Calculated properties

r2SCAN on HSE06 geometries gives Zr on La's site next to interstitial H in hexagonal La2O3 in P-3m1 (charge +1, spin 1/2, about C1 symmetry, nucleus: La with 7 O at 2.34 to 2.84 Å, 4.78 Å from the atom with the most spin) (remark: hardly checked against measurements for such a metal; this charge is never the stable one; the isotropic part lacks core polarization) an isotropic HFCC for lanthanum-139 of 40.6 MHz and an anisotropic ¹³⁹La hyperfine coupling constant b (A∥ = a + 2b) of -0.70 MHz.

PBE0-D3(BJ)/SMD//B3LYP-D4 with 12 explicit outer waters predicts that the deprotonation of [Ta(C₆H₄O₂)₂(OH)(H₂O)₂] in water to give [Ta(C₆H₄O₂)₂(OH)₂]⁻, H₂O and H⁺ (ligand, in any protonation state: catecholate) (remark: the same calculation in ωB97M-V/SMD missed its lab check; the method's mean absolute error on like measurements is 2.2 log units) has a −log₁₀ K_a (T = 25 °C) of -1.2.

r2SCAN + SOC + Boltzmann transport with a constant mean free path predicts that Lu₇Pd₂Te₂ in Imm2 (r²SCAN meta-GGA geometry, axes labelled b, c, a from longest to shortest) (remark: the same calculation in r2SCAN missed its lab check; so anisotropic that a polycrystal's value can lie far from the mean) has a Hall carrier concentration n_H at 295 K (from the magnitude of the mean R_H) of 3.70 ×10²² cm⁻³ and a Hall mobility at 295 K divided by the mean free path in nm of 0.574 cm² V⁻¹ s⁻¹.

DFT (r2SCAN) gives an O atom (bonded to 2 In and 1 Ga; 3.78 Å from the defect) at interstitial H (charge +1; as a hydroxyl; nearest metals Ga at 2.4 Å, Ga at 2.5 Å, In at 2.7 Å, Ga at 2.9 Å and Ga at 3.0 Å) in amorphous indium gallium zinc oxide with an atomic ratio of In:Ga:Zn = 2:3:1 (remark: such values missed their lab check; a learned potential made the glass) a ¹⁷O quadrupolar coupling constant C_Q of 6.21 MHz and an EFG tensor asymmetry of 0.41.

ωB97M-V//r2SCAN+rVV10 gives the reaction N2H4(g) + C2H5* → N2H3* + C2H6(g) (exchange with a surface group; the molecule's H atom bonds to the surface group's C atom, and the rest of the molecule stays on the surface) at a surface Ga atom on H/GaN(0001), with the reaction site excluded from the H coverage (H-covered to 0.75 monolayer, next to an H-covered Ga, 1.05 nm² periodic surface cell) (remark: not checked against measurements; the barrier may be largely the molecule's release from another site) an activation energy with respect to the adsorbed reactant of 1.72 eV, an energy of the transition state above the separated reactants of -0.22 eV and a reverse barrier from the adsorbed products of 0.43 eV.

hybrid DFT (HSE06) gives Al-site Na in α-Al₂O₃ (0 charge state, S = 1, near-C1 symmetry) a combined contribution of all aluminum atoms to the net spin magnetisation of -0.03 electrons, a combined contribution of all sodium atoms to the net spin magnetisation of 0.03 electrons and a combined contribution of all oxygen atoms to the net spin magnetisation of 2.00 electrons.

HSE06 on r2SCAN geometries gives a Zn atom (bonded to 4 O; 3.16 Å from the defect) at interstitial H (charge -1; as a hydroxyl; nearest metals Zn at 2.2 Å, Zn at 2.3 Å, Zn at 2.4 Å, Zn at 2.5 Å and Zn at 2.8 Å) in amorphous gallium-zinc oxide (1:1 Ga:Zn) (remark: such values missed their lab check; a learned potential made the glass; metals trap two of the electrons; includes a lasting rearrangement of the glass) a ⁶⁷Zn quadrupole coupling constant (C_Q) of -33.6 MHz.

DD-PBE0 on r2SCAN geometries predicts that an extra Ir atom in PSG with P:Si = 1:8 (charge q = 0, average of all cells) (remark: not checked against measurements; the glass is a bond-switching model; a lower path may be missing) has a migration barrier over 10 Å from the lowest-energy site of 2.92 eV.

TASK gives an O vacancy with 2 Y in place of 2 Hf beside it near the interface of monoclinic HfO2(001) on amorphous SiO2 (0.7 Å into the monoclinic HfO2 from interface 1) (remark: one site in one model; the same calculation in HSE06 missed its lab check) a defect level (0/-1) measured from the valence band edge of monoclinic HfO₂ of 5.43 eV and a defect level (-1/-2) measured from the valence band edge of monoclinic HfO₂ of 5.03 eV.

LAK on r2SCAN geometries gives an O atom (bonded to 3 In and 1 Zn; 3.99 Å from the defect) at an O vacancy with one H 2.4 Å away (charge -1; as H on metal; the missing O was bonded to 2 Ga and 1 Zn; the metals nearest to the vacant site are Zn at 1.4 Å, Ga at 1.4 Å, Ga at 2.0 Å, Zn at 3.4 Å and Zn at 3.7 Å) in a-InGaZnO₄ model prepared by cooling at 3 K/ps (remark: such values missed their lab check; a learned potential made the glass; it may ionize in a larger cell; metals trap two of the electrons, and in HSE06 such forms are almost never as stable as charge +1) a ¹⁷O quadrupolar coupling constant C_Q of 1.79 MHz.

RPBE gives a single Nb adatom at a square-microfacet (A-type) step on the Al(111) surface (remark: the adatom is metastable, as it's lower once it enters or rearranges the surface; functionals disagree on its spin) an energy at the lower step edge relative to the terrace of -1.368 eV.

HSE06 on r2SCAN+rVV10 geometries predicts that a polar o-phase (Pca21) HfO₂ (110) film with 8 layers of metal ions and vacuum on both sides (top and bottom surfaces each with 3 NH replacing oxygen per 36 Å² cell, polar direction c) (remark: not checked against measurements; sensitive to the arrangement of H) has an ionization energy shift with respect to the bare film (referenced to the bulk band edge, average of both faces) of -0.01 eV.